## rhombohedral La2PtAl6Si4 in #166
r2SCAN meta-GGA results
average La Bader charge: 1.45 e
average Pt Bader charge: -4.35 e
average Al Bader charge: 1.86 e
average Si Bader charge: -2.42 e

## triclinic C18H14F2N2Si in #2
r2SCAN+rVV10 results
electron effective mass for density of states calculations: 7.1 m₀
300 K effective density of conduction-band states NC: 4.7e+20 cm⁻³
gap to the next-higher conduction band: 0.10 eV
effective mass of a hole (m*h): 16 m₀
effective hole mass for density of states calculations: 9.1 m₀
Nv at 300 K: 6.8e+20 cm⁻³

## monoclinic C15H10BrNO2 in #9
r2SCAN+rVV10 results
E_above_hull: 282 meV per atom
cohesive energy (E_coh): 5.29 eV per atom
ρ_calc: 1.70 g/cm^3

## hexagonal Hf2Be17 in #194
r2SCAN meta-GGA results
average interband ε₂ between 800 and 2500 nm: 30

## orthorhombic LiAcTh2N4 in #63
r2SCAN meta-GGA results
average Li Bader charge: 0.85 e
average Ac Bader charge: 2.00 e
average Th Bader charge: 2.35 e
average N Bader charge: -1.88 e

## tetragonal Y2CoRhB2N2 in #115
r2SCAN meta-GGA results
principal component of the electric field gradient at the yttrium site: -7.06 ×10²¹ V/m²
Y-site field-gradient asymmetry parameter: 0.06
principal component of the electric field gradient at the cobalt site: 4.96 ×10²¹ V/m²
Co-site field-gradient asymmetry parameter: 0.00
magnitude of the Co quadrupole coupling constant: 50.3 MHz
maximum cobalt nuclear quadrupole resonance (NQR) frequency: 10.8 MHz

## monoclinic Ni4Co2PdSe12 in #12
r2SCAN+rVV10 results
avg. Bader vol. (Ni): 10.6 Å3
avg. Bader vol. (Co): 10.1 Å3
avg. Bader vol. (Pd): 18.4 Å3
avg. Bader vol. (Se): 22.8 Å3

## D03 TaW3
r2SCAN meta-GGA results
average Ta Bader charge: 0.77 e
average W Bader charge: -0.26 e